First-principles data

Mg4Pd5Sn6 in R3m
functional: r²SCAN
width of the photon-energy range with hyperbolic dispersion: 0.00 eV
absorptive part ε_2 of the interband dielectric function averaged from 800 to 2500 nm: 27

RhLa4Ge in C2/c
functional: r²SCAN
width of the photon-energy range with hyperbolic dispersion: 0.00 eV
absorptive part ε_2 of the interband dielectric function averaged from 800 to 2500 nm: 40

Cu5Y4La in P4/mmm
functional: r²SCAN
width of the photon-energy range with hyperbolic dispersion: 0.00 eV
absorptive part ε_2 of the interband dielectric function averaged from 800 to 2500 nm: 30

AlAu6Y2 in P-3m1
functional: r²SCAN
width of the photon-energy range with hyperbolic dispersion: 0.00 eV
absorptive part ε_2 of the interband dielectric function averaged from 800 to 2500 nm: 53

Ga4CuRhY2 in Amm2
functional: r²SCAN
width of the photon-energy range with hyperbolic dispersion: 0.00 eV
absorptive part ε_2 of the interband dielectric function averaged from 800 to 2500 nm: 30

GaIr2Ca2Ge3 in Cm
functional: r²SCAN
width of the photon-energy range with hyperbolic dispersion: 0.00 eV
absorptive part ε_2 of the interband dielectric function averaged from 800 to 2500 nm: 28

Ag5RhY6 in Cmmm
functional: r²SCAN
width of the photon-energy range with hyperbolic dispersion: 0.00 eV
absorptive part ε_2 of the interband dielectric function averaged from 800 to 2500 nm: 25

Ca3Ni2In3 in C2/m
functional: r²SCAN
width of the photon-energy range with hyperbolic dispersion: 0.00 eV
absorptive part ε_2 of the interband dielectric function averaged from 800 to 2500 nm: 33